Computed values

rhombohedral Co4Zn (#166), double counting: fixed, bands: pbesol, kelvin: 600 by PBEsol+DMFT at 600 K with a fixed double counting, paramagnetic → gap in the paramagnetic DMFT spectral function 0.0 eV, m*/m_DFT from DMFT 2.05, linear specific-heat coefficient γ (DMFT, per f.u.) 80.9 mJ/(mol K²), DMFT long-time local moment along one axis in the paramagnetic state, maximum over sites 0.70 μB, largest DMFT instantaneous on-site magnetic moment (z component) 1.60 μB
orthorhombic ZnAuF3 (#29) by r2SCAN+rVV10 → magnetization M 0.0 Bohr magnetons per atom